Simulation summary

At the r2SCAN level, Pb₂SiTeSe₃ in P2₁/m, No. 11 (on the lattice of Ba2SiTeSe3) shows a CBM effective mass of 0.37 mₑ.